First-principles data

Ti4C2PSe (space group P-6m2); N12; DOS within ~0.4 eV of EF: 0.419 states/eV per atom
TaNbWSi6 (space group Fmm2); HSE03; theoretical bandgap: 0.0 eV
Mn4BeSn7 (space group Cm), close pair; DFT-PBEsol; shortest Be–Be distance: 2.313 Å
Sc2Pt4AlSi3 (scandium platinum aluminum silicide) (space group No. 115), neutral silicon-on-scandium antisite, supercell of 40 atoms; DFT (r2SCAN); average displacement of first-nearest-neighbor atoms away from the defect site: 0.009 Å; maximum displacement of a host atom from its unrelaxed position: 0.132 Å
Ba5Ca (space group P-62m); DFT (LDA); DOS within ~0.4 eV of EF: 1.534 states/eV per atom
Ba2Pt4Cu5Au intermetallic (space group No. 65); DFT (r2SCAN); bulk elastic modulus: 112 GPa
V2Pd5 intermetallic (space group No. 15), (001)-oriented surface, slab thickness = 10.5 Å; DFT-PBEsol; magnetization M: 0.2 μB per atom
Pd6AgBi (space group P4/mmm), neutral Ag interstitial, 32-atom cell, from the pure elements; r2SCAN+SOC (remark: doubtful: it includes the strain energy of another functional's geometry); energy of formation: 3.7 eV
Ac2Cu2O5 (space group C2/m), (100) surface, 12.7 Å film; MACE-MPA-0 (machine-learned potential); surface energy σ: 0.5 J/m2
Al2TaNbO8 (space group Cm), neutral O vacancy (site 6 of 8), 36-atom cell; DFT-PBEsol; M_tot per cell: 2 Bohr magnetons; maximum atom-resolved spin moment: 0.443 Bohr magnetons
Co2Pt2Ni3 intermetallic (space group No. 160), (11-20)-oriented surface, slab thickness = 6.5 Å; DFT-PBEsol; magnetization M: 0.9 μB per atom
Mo3S3SeTe2 (space group Cm), sheet, 1 layer; HSE06+D3 (remark: doubtful); ionization potential (IP): 5.3 eV
CoCu4 intermetallic, (0001) surface slab, slab thickness ca. 10 Å, Miller indices {111} in the underlying cubic lattice, Ag substitution at the outermost Cu positions; hybrid DFT (HSE06) (remark: doubtful); work function Φ: 4.5 eV
Ca2Bi2Se5 (calcium bismuth selenide) (space group No. 164); SCAN0; theoretical width of the largest electronic gap close to EF: 2.221 eV; theoretical HOMO-LUMO gap: 2.221 eV
Sc2Ru12P7 (scandium ruthenium phosphide) (space group No. 174), neutral phosphorus-site vacancy (5-fold site), supercell size: 42 atoms, reference: pure elements; r2SCAN+SOC (remark: doubtful: it includes the strain energy of another functional's geometry); energy of formation: 4.7 eV
RhPtPd4 intermetallic (space group No. 12), (001)-oriented surface, slab thickness = 4.2 Å; DFT-PBEsol; work function Φ: 5.4 eV
InP (space group P42/mnm), (001) surface, 6.2 Å film; DFT-PBEsol; surface energy σ: 0.7 J/m2; vs experiment: InP (F-43m): surface energy 0.86 J/m² ((110) face, fracture surface energy)
La2Au4GaGe3 (lanthanum gold gallium germanide) (space group No. 115), copper substituting for gallium, site fraction 1/4; DFT-PBEsol; DOS within ~0.4 eV of EF: 0.373 states/eV per atom
TaNbMoAl9 intermetallic (space group No. 42); rev-vdW-DF2; DOS within ~0.4 eV of EF: 0.324 states/eV per atom
Ru2Al3 intermetallic (space group No. 139), antimony substituting for ruthenium, site fraction 1/10; DFT (r2SCAN); a-axis length: 3.126 Å; lattice parameter c: 14.34 Å; average distance from the dopant site to its 14 nearest neighbors: 2.904 Å; lattice volume change on a per-atom basis: 3.625 %
ordered Cd0.5Zn0.5I2 (space group No. 115), lithium substituting for zinc, site fraction 1/4; r2SCAN+D3(BJ); theoretical width of the largest electronic gap close to EF: 2.787 eV; theoretical HOMO-LUMO gap: 0.000 eV
Pd2GeO6 (space group No. 12); rVV10; reciprocal of the direction-averaged inverse hole effective mass: 2.323 m0; Hill shear modulus: 45.49 GPa; polycrystalline Young's modulus (Hill): 114.4 GPa; VRH Poisson's ratio: 0.258
Ni3Sb (nickel antimonide) (space group No. 223), neutral antimony-site vacancy, 32-site supercell, μ_Sb at the Sb-rich limit; hybrid DFT (HSE06) (remark: doubtful: it includes the strain energy of another functional's geometry); energy of formation: 4.6 eV
ordered CaZnSi0.5Ge0.5 (space group No. 187), neutral germanium-site vacancy, supercell of 24 atoms; DFT (r2SCAN); DOS within ~0.4 eV of EF: 0.330 states/eV per atom